Computed values

trigonal Ti2NbN3 [P-3m1] by PBE => N(E) within ~0.2 eV of EF 0.457 states/eV per atom
orthorhombic CaCuOTe [Pmmm] by PW91 => N(E) within ~0.2 eV of EF 0.414 states/eV per atom, average Fermi velocity 4.080 10⁵ m/s
tetragonal SrTi3O6 [P4/mmm] by vdW-DF-cx => N(E) within ~0.2 eV of EF 0.415 states/eV per atom, spin polarization ratio near the Fermi energy 72.60 %, largest single-site spin moment (m_max) 1.602 μ_B
cubic Pb2SrIrO6 [Fm-3m] by r²SCAN => N(E) within ~0.2 eV of EF 0.611 states/eV per atom